Simulation summary

Within r2SCAN, LaAg4In intermetallic [F-43m] is found to have a formation enthalpy of -0.29 eV/atom.

Within PET-OMat-S (machine-learned potential), Y3Zn2Ga [P4/mmm] is found to have a formation enthalpy of -0.46 eV/atom.

Within r2SCAN, Ag1 O1 S1 Y1 [R-3m] is found to have a formation enthalpy of -2.20 eV/atom.

Within vdW-DF-cx, Ti4RhCu3 intermetallic [P4mm] (remark: doubtful: it includes the strain energy of another functional's geometry) is found to have a formation enthalpy of -0.26 eV/atom.

ZrNiAuAl intermetallic [P-6m2] was studied in SevenNet-0 (machine-learned potential), where its formation enthalpy equals -0.59 eV/atom.

Li1 S1 Se1 Tl1 [I212121] was studied in r2SCAN+D3(BJ)-ATM+SOC (remark: doubtful: it includes the strain energy of another functional's geometry), where its formation enthalpy equals -0.77 eV/atom.

Within LDA, Ir1 Sb1 Te1 [P213] is found to have a formation enthalpy of -0.33 eV/atom.

Ba3ZrAl2O9 (barium zirconium aluminum oxide) [P-3m1] was studied in MACE-MPA-0 (machine-learned potential), where its formation enthalpy equals -2.88 eV/atom.

In2Ga3AlP6 [P-4m2] was studied in PBEsol, where its formation enthalpy equals -0.35 eV/atom.

Ir1 P2 Rh1 S2 [P21] was studied in r2SCAN, where its formation enthalpy equals -0.88 eV/atom.

Within LDA, BaSrSi (barium strontium silicide) [F-43m] is found to have a formation enthalpy of -0.32 eV/atom.

Within WC, CsRb2KI4 [Cmmm] is found to have a formation enthalpy of -1.66 eV/atom.

C1 Ga2 Gd6 O1 [Fm-3m] was studied in MACE-MPA-0 (machine-learned potential), where its formation enthalpy equals -0.98 eV/atom.

Ca1 O8 Se1 Zr2 [Cmmm] was studied in LDA (remark: doubtful: it includes the strain energy of another functional's geometry), where its formation enthalpy equals -2.71 eV/atom.

BaZnAlSi2 (barium zinc aluminum silicide) [I-4m2] was studied in LDA (remark: doubtful: it includes the strain energy of another functional's geometry), where its formation enthalpy equals -0.31 eV/atom.

Within vdW-DF2, BaPt3Ag2 intermetallic [P6/mmm] is found to have a formation enthalpy of -0.57 eV/atom.